Computed values

Within DFT (LDA), rocksalt ScN (Fm$\bar{3}$m) is found to have a density of states within about 0.4 eV of the Fermi level of 0.044 states/eV per atom.
A selenium-for-sulfur substitution (SeS) in NiAs-type TiS (on 1 of 18 sublattice sites) was studied in DFT-PBEsol, where its density of states within about 0.4 eV of the Fermi level equals 0.563 states/eV per atom.
Within DFT (r2SCAN), GdGa$_{2}$ (P6/mmm) is found to have a net magnetic moment of 2.4 μB/atom.
Within r2SCAN+rVV10, the (100) face of Mg$_{3}$MnO$_{4}$ (I4/mmm) (film thickness 4.3 Å) (remark: not the ground state) is found to have an electron affinity of 2.0 eV.
The (110) face of Mg$_{2}$Pd$_{4}$Sn$_{3}$ (C2/m) (film thickness 7.8 Å) was studied in DFT (r2SCAN), where its density of states within about 0.2 eV of the Fermi level equals 0.392 states/eV per atom.
A neutral interstitial boron atom (B$_{i}$) in Ca$_{4}$Ag$_{3}$Ge (R$\bar{3}$m) (periodic cell with 32 atoms) was studied in DFT (LDA), where its density of states within about 0.4 eV of the Fermi level equals 0.471 states/eV per atom.
Nb$_{3}$VCr$_{2}$Co$_{2}$ (I4mm) was studied in PET-OMat-S (machine-learned potential), where its transverse speed of sound in a polycrystal equals 2.619 km/s and its elastic Debye temperature equals 363.9 K.
Within HSE06+D3(BJ), a neutral S interstitial in TiSnTaS6 (Cm) (27-atom cell, from the pure elements) (remark: doubtful: it includes the strain energy of another functional's geometry) is found to have a formation energy of 1.3 eV.
B$_{4}$CO$_{4}$ (I$\bar{4}$) was studied in r2SCAN+D4, where its volume equals 7 Å³/atom.
The (100) face of YPd$_{3}$Au$_{4}$ (Immm) (film thickness 9.9 Å) was studied in hybrid DFT (HSE06) (remark: doubtful: it includes the strain energy of another functional's geometry), where its surface energy equals 1.3 J/m2.
Within DFT-PBEsol, the (001) face of PdIn$_{4}$ (P4/nbm) (film thickness 11.6 Å) is found to have a density of states within about 0.2 eV of the Fermi level of 0.388 states/eV per atom.
The (10$\bar{1}$0) face of La$_{3}$Rh$_{2}$NiSn$_{3}$ (P$\bar{6}$2m) (film thickness 6.5 Å) was studied in PBEsol+DMFT, where its largest lasting moment of a d shell in the paramagnet equals 0.066 μB, its largest instantaneous moment of a d shell equals 1.157 μB and its mass enhancement of the quasiparticles equals 1.059.
Within MEAM (force field), the (0001) face of CrCo$_{3}$ (P6$_{3}$/mmc) (film thickness 3.9 Å) is found to have a surface energy of 1.8 J/m2.
Within r2SCAN+SOC, a sulfur-for-nitrogen substitution (SN) in Y$_{4}$CNSe$_{2}$ (P2/m) (on 1 of 4 sublattice sites) (remark: doubtful: it includes the strain energy of another functional's geometry) is found to have a substitution energy of -0.8 eV.
BaSrTi$_{2}$O$_{6}$ (R3m) was studied in DFT (LDA), where its energy of mixing from BaTiO3 and SrTiO3 in the R3m structure equals 6.595 meV/atom.
Within DFT (r2SCAN), Ti$_{4}$CO$_{3}$ (Pm$\bar{3}$m) is found to have a formation energy of -2.2 eV/atom.